DFT results

[DFT-HSE06] Ti5CN4 (I4/mmm), neutral N vacancy (site 2 of 2), 50-atom cell, from the pure elements (remark: doubtful: it includes the strain energy of another functional's geometry): defect formation enthalpy ΔHf = 2.63 eV
[PET-MAD-S 1.6 (machine-learned potential)] PtPd6Ag (P4/mmm), neutral Pd vacancy (next to 2 Ag, 8 Pd and 2 Pt), 32-atom cell, from the pure elements: defect formation enthalpy ΔHf = 1.33 eV
[r²SCAN+rVV10+SOC] CdHg₄Te₅ (No. 82), neutral Cd antisite on the Te site (next to 4 Hg), vs. pure elements, 30 atoms/cell (remark: doubtful: it includes the strain energy of another functional's geometry): defect formation enthalpy ΔHf = 2.16 eV
[MACE-MPA-0 (machine-learned potential)] La₃Pt₂ (No. 148), neutral Pt antisite on the La site (14-fold site), supercell of 30 atoms, under lanthanum-rich conditions: defect formation enthalpy ΔHf = 1.42 eV
[r²SCAN+rVV10] W2MoVTe8 (P3m1), neutral Te vacancy (site 2 of 8), 36-atom cell, from the pure elements: defect formation enthalpy ΔHf = 0.42 eV
[DFT-HSE06] CaCoNiSi₂ (No. 119), neutral Ni antisite on the Si site, vs. pure elements, 25 atoms/cell (remark: doubtful: it includes the strain energy of another functional's geometry): defect formation enthalpy ΔHf = 1.77 eV
[DFT (LDA)] La₇Bi₂SbN₂ (No. 139), neutral La vacancy (site 3 of 3), vs. pure elements, 24 atoms/cell (remark: doubtful: it includes the strain energy of another functional's geometry): defect formation enthalpy ΔHf = 1.90 eV
[DFT-PBEsol] CrSnO₂ (No. 166), neutral Sn vacancy, vs. pure elements, 28 atoms/cell: defect formation enthalpy ΔHf = 0.17 eV
[optB88-vdW] Ca2MgCu2 (P-3m1), neutral N interstitial, 30-atom cell, from the pure elements (remark: doubtful: it includes the strain energy of another functional's geometry): defect formation enthalpy ΔHf = -2.09 eV
[revTPSS] Ga₆Al₂P₇Sb (No. 1), neutral Ga antisite on the P site (site 7 of 7), vs. pure elements, 32 atoms/cell (remark: doubtful: it includes the strain energy of another functional's geometry): defect formation enthalpy ΔHf = 2.42 eV
[DFT-HSE06] Cs₅CuSb₂ (No. 166), neutral Sb antisite on the Cu site, vs. pure elements, 32 atoms/cell: defect formation enthalpy ΔHf = -0.14 eV
[DFT-r2SCAN] Mo₂Ir₃Co₃ (No. 6), neutral Co antisite on the Ir site (site 1 of 3), vs. pure elements, 32 atoms/cell: defect formation enthalpy ΔHf = 0.83 eV
[SevenNet-l3i5 (machine-learned potential)] CsK₂CdF₅ (No. 71), neutral F vacancy (next to 2 Cd), vs. pure elements, 36 atoms/cell: defect formation enthalpy ΔHf = 3.81 eV
[r²SCAN+SOC] La₆AsP₂Te₃ (No. 2), neutral Te vacancy (site 1 of 2), vs. pure elements, 36 atoms/cell (remark: doubtful: it includes the strain energy of another functional's geometry): defect formation enthalpy ΔHf = 4.39 eV
[rev-vdW-DF2] InGa₂Al₂P₅ (No. 119), neutral Cu at an interstitial site, vs. pure elements, 30 atoms/cell (remark: doubtful: it includes the strain energy of another functional's geometry): defect formation enthalpy ΔHf = 2.00 eV
[PET-OMat-S (machine-learned potential)] PbPdF₄ (No. 140), neutral Pd vacancy, vs. pure elements, 24 atoms/cell: defect formation enthalpy ΔHf = 1.01 eV
[rVV10] Ga₂Al₂P₃Sb (No. 38), neutral Ga vacancy (next to 2 P and 2 Sb), vs. pure elements, 32 atoms/cell (remark: doubtful: it includes the strain energy of another functional's geometry): defect formation enthalpy ΔHf = 1.50 eV
[PET-OMat-S (machine-learned potential)] CaCu2Bi2O4Se2 (I4/mmm), neutral Bi-on-Cu antisite, 33-atom cell, from the pure elements (remark: doubtful: it includes the strain energy of another functional's geometry): defect formation enthalpy ΔHf = 1.33 eV
[optB88-vdW] Zn₅Se₃Te₂ (No. 160), neutral Zn vacancy (site 5 of 5), vs. pure elements, 40 atoms/cell (remark: doubtful: it includes the strain energy of another functional's geometry): defect formation enthalpy ΔHf = 2.30 eV
[DFT (LDA)] GaAl₅As₃Sb₃ (No. 6), neutral Sb vacancy (site 2 of 3), vs. pure elements, 24 atoms/cell (remark: doubtful: it includes the strain energy of another functional's geometry): defect formation enthalpy ΔHf = 3.40 eV
[AM05] Sb4SeTe5, neutral Sb vacancy (next to 2 Se and 4 Te) in a sheet, 20-atom cell, from the pure elements (remark: doubtful: it includes the strain energy of another functional's geometry): defect formation enthalpy ΔHf = 1.67 eV
[MS0] CdZn₂Se₂Te (No. 8), neutral Se vacancy (next to 1 Cd and 3 Zn), vs. pure elements, 36 atoms/cell (remark: doubtful: it includes the strain energy of another functional's geometry): defect formation enthalpy ΔHf = 3.18 eV
[r²SCAN+rVV10] La₁₄YAl (No. 123), neutral Al antisite on the La site (site 1 of 5), vs. pure elements, 32 atoms/cell (remark: doubtful: it includes the strain energy of another functional's geometry): defect formation enthalpy ΔHf = -0.50 eV
[DFT-PBEsol] MgY3Ir2RhZn2 (Amm2), neutral Zn-on-Rh antisite, 36-atom cell, from the pure elements: defect formation enthalpy ΔHf = 1.14 eV
[OFR2] InGaB₂P₄ (No. 38), neutral Ga interstitial, vs. pure elements, 32 atoms/cell (remark: doubtful: it includes the strain energy of another functional's geometry): defect formation enthalpy ΔHf = 3.01 eV
[DFT-HSE06] SrAg9Zn3 (C2/m), neutral Zn vacancy (10-fold site), 26-atom cell, from the pure elements (remark: doubtful: it includes the strain energy of another functional's geometry): defect formation enthalpy ΔHf = 0.90 eV
[DFT-HSE06] CaRh₂Ge₂ (No. 139), neutral Ca vacancy, vs. pure elements, 25 atoms/cell (remark: doubtful: it includes the strain energy of another functional's geometry): defect formation enthalpy ΔHf = 3.35 eV
[HSE06+D3(BJ)] TaNbMo₂S₈ (No. 25), neutral Ta antisite on the Mo site (site 2 of 2), vs. pure elements, 24 atoms/cell (remark: doubtful: it includes the strain energy of another functional's geometry): defect formation enthalpy ΔHf = -1.08 eV
[DFT-PBEsol] Sn₄BiTe₅ (No. 166), neutral Bi antisite on the Te site (site 1 of 3), vs. pure elements, 30 atoms/cell (remark: doubtful: it relaxed to a cell whose proportions differ from the given one's by over 8%): defect formation enthalpy ΔHf = 0.44 eV
[PET-OMAD-S (machine-learned potential)] Cd₂HgZn₃Se₆ (No. 8), neutral Se vacancy (next to 2 Cd and 2 Zn), vs. pure elements, 36 atoms/cell: defect formation enthalpy ΔHf = 2.50 eV
[DFT-PBEsol] MoPt6Ni5 (Cmmm), neutral Pt vacancy (next to 2 Mo, 6 Ni and 4 Pt), 36-atom cell, from the pure elements: defect formation enthalpy ΔHf = 1.84 eV
[SevenNet-l3i5 (machine-learned potential)] In₂AlN₃ (No. 156), neutral In vacancy (site 3 of 4), vs. pure elements, 36 atoms/cell: defect formation enthalpy ΔHf = 6.16 eV